DFT results

When a neutral Va_Se center (site 1 of 4) in VZrSe4 (Pc, No. 7) (24-atom supercell, referenced to the pure elements) is calculated with PET-OMat-S (machine-learned potential), the formation energy is 1.3 eV.
We ran RPBE on a neutral Vac_Bi center in BiNbLi2O6 (R3, No. 146) (40-atom supercell, referenced to the pure elements) (remark: doubtful: it includes the strain energy of another functional's geometry) and found that its formation energy is 7.4 eV.
We ran PET-OMat-S (machine-learned potential) on a neutral Cu_i center in AlIn3O6 (R3, No. 146) (40-atom supercell, referenced to the pure elements) and found that its formation energy is 3.4 eV.
When a neutral Ir vacancy (site 2 of 2) in a sheet of BiIr2NbS8 (36-atom cell, from the pure elements) is calculated with DFT (LDA) (remark: doubtful: it includes the strain energy of another functional's geometry), the formation energy is 4.1 eV.
We ran PET-OMat-S (machine-learned potential) on a neutral Ni_Al center (next to 8 Al and 4 Ni) in Al5Ni (P2/m, No. 10) (36-atom supercell, Al-rich conditions) and found that its formation energy is -0.2 eV.
We ran DFT-PBE on a neutral La_Cu center in delafossite CuLaO2 (R-3m, No. 166) (32-atom supercell, referenced to the pure elements) and found that its formation energy is 0.1 eV.
When a neutral Vac_C center (site 2 of 2) in hexagonal graphite (carbon) (48-atom supercell at +3% equibiaxial strain parallel to (0001), pure elements as reservoirs) is calculated with DFT (LDA) (remark: doubtful: it includes the strain energy of another functional's geometry), the formation energy is 8.3 eV.
When a neutral Zn_Mg center in ZnMgO2 (P3m1, No. 156) (36-atom supercell, referenced to the pure elements) is calculated with MACE-MPA-0 (machine-learned potential), the formation energy is 2.4 eV.
We ran DFT-PBE on a neutral Vac_Hf center in HfCo2Si2 (I4/mmm, No. 139) ((001) biaxial strain ε = -1.5% (indexed on the ordered crystal's axes), 25 atoms per cell, elemental reference states) and found that its formation energy is 3.8 eV.
We ran DFT-PBEsol on a neutral Pt vacancy (5-fold site) in MoPt2Si3 (Pmc21) (24-atom cell, from the pure elements) and found that its formation energy is 2.6 eV.
When a neutral Vac_Ga center (site 2 of 2) in GaIn2N3 (P3m1, No. 156) (36-atom supercell, referenced to the pure elements) is calculated with rSCAN (remark: doubtful: it includes the strain energy of another functional's geometry), the formation energy is 7.5 eV.
We ran PBE+D3(BJ) on a neutral Ta_Mo center in MoTaS2Se2 (R3m, No. 160) (24-atom supercell, referenced to the pure elements) and found that its formation energy is -0.5 eV.
When a neutral Vac_S center in In2CS (R3m, No. 160) (28-atom supercell, referenced to the pure elements) is calculated with SevenNet-0+D3(BJ) (machine-learned potential), the formation energy is 2.3 eV.
When a neutral In vacancy (site 4 of 5) in In5PAs4 (Cm) (30-atom cell, from the pure elements) is calculated with DFT-PBEsol (remark: doubtful), the formation energy is 3.4 eV.
When a neutral Mo vacancy in Mo3C2P (R32) (24-atom cell, from the pure elements) is calculated with DFT-r2SCAN (remark: doubtful: it includes the strain energy of another functional's geometry), the formation energy is 4.2 eV.
When a neutral Vac_O center in rutile germanium(IV) oxide (P42/mnm, No. 136) (24-atom supercell, O-rich conditions) is calculated with DFT-r2SCAN, the formation energy is 5.2 eV.